Calculated properties

At the r2SCAN meta-GGA level, sulfohalite (Na6(SO4)2ClF) shows a theoretical lowest direct bandgap of 5.62 eV. At the r2SCAN with spin–orbit coupling level, electrons in the conduction band of monoclinic gallium tantalate (GaTaO4) (C2/m) shows a peak thermoelectric power factor per relaxation time at 300 K of 15 ×10¹⁰ W/(m K² s), a peak thermoelectric power factor per relaxation time at 600 K of 32 ×10¹⁰ W/(m K² s) and a peak thermoelectric power factor per relaxation time at 900 K of 38 ×10¹⁰ W/(m K² s). At the r2SCAN meta-GGA level, trigonal CaZrTeO6 (P-31c) shows a highest longitudinal-optic (LO) polar mode frequency of 731 cm⁻¹. At the r2SCAN meta-GGA level, Sn2SeS3 (Cm) (remark: signs depend on the cell's orientation) shows a nonlinear optical coefficient d32 of -6.73 pm/V, a nonlinear optical coefficient d11 of -4.72 pm/V, a nonlinear optical coefficient d13 of -3.20 pm/V, a nonlinear optical coefficient d33 of 0.86 pm/V, a nonlinear optical coefficient d31 of -0.13 pm/V and a nonlinear optical coefficient d12 of -0.06 pm/V. At the r2SCAN+rVV10 level, orthorhombic Ba2MnSe3 (Pnma) shows a F_vib(50 K) of 21 meV per atom, a F_vib(100 K) of 15 meV per atom, a F_vib(200 K) of -11 meV per atom, a F_vib(298 K) of -49 meV per atom, a F_vib(600 K) of -210 meV per atom and a F_vib(1000 K) of -482 meV per atom. At the r2SCAN with spin–orbit coupling level, electrons in the conduction band of trigonal CaPdSeO6 (P312) shows an absolute Seebeck coefficient S(T = 900 K) at doping level N = 1e+18 cm⁻³ of -832 uV/K, an absolute Seebeck coefficient S(T = 900 K) at doping level N = 1e+19 cm⁻³ of -634 uV/K, an absolute Seebeck coefficient S(T = 900 K) at doping level N = 1e+20 cm⁻³ of -435 uV/K and an absolute Seebeck coefficient S(T = 900 K) at doping level N = 1e+21 cm⁻³ of -237 uV/K. According to r2SCAN meta-GGA, monoclinic Mg5CdO6 (C2/m) (at 600 K) has a median MFP of heat-carrying phonons of 17 nm, a median group velocity of heat-carrying phonons of 4.4 km/s and a median heat-carrier lifetime of 3.4 ps. At the r2SCAN+rVV10 level, monoclinic MgPTe3 (C2/m) (at 600 K) shows a frequency ω at which the normalized cumulative κ_L reaches 50% of 30 cm⁻¹ and a frequency ω at which the normalized cumulative κ_L reaches 90% of 60 cm⁻¹. At the r2SCAN meta-GGA level, rhombohedral RbErO2 (R-3m) (at 600 K) shows a frequency ω at which the normalized cumulative κ_L reaches 50% of 83 cm⁻¹ and a frequency ω at which the normalized cumulative κ_L reaches 90% of 164 cm⁻¹. According to r2SCAN meta-GGA, rhombohedral BaZn3V2O8(OH)2 (R-3m) has a theoretical E_g of 3.27 eV. At the r2SCAN meta-GGA level, hexagonal Y3CuSiS7 (P6_3) (at 600 K) shows a third-order force as a percentage of the second-order force for classical thermal displacements of 23, a percentage contribution of four-phonon processes to the scattering of heat-carrying phonons of 10 and an off-diagonal contribution to lattice thermal conductivity in percent of 24. According to r2SCAN meta-GGA, tetragonal PtAlTaO6 (P4_2nm) (remark: signs depend on the cell's orientation) has a piezoelectric coefficient d15 of 2.1 pC/N, a piezoelectric coefficient d31 of 0.9 pC/N and a piezoelectric coefficient d33 of -2.2 pC/N.